{"compound": "As₄BaLa₂Mn₄O₂", "space_group": "No. 139", "method": "r2SCAN meta-GGA", "volume [Å³/atom]": 20.8}
{"compound": "Al₃B₄Cr₄", "space_group": "No. 71", "method": "r2SCAN meta-GGA", "modulus of elasticity in shear [GPa]": 173, "modulus of elasticity [GPa]": 404}
{"compound": "GeHf₃", "space_group": "No. 86", "system": "(001)-oriented surface", "method": "r2SCAN meta-GGA", "surface energy γ [J m-2]": 1.97}
{"compound": "BeO₃Pt", "space_group": "No. 167", "method": "HSE06 hybrid DFT", "formation energy from the elements [eV atom⁻¹]": -1.33}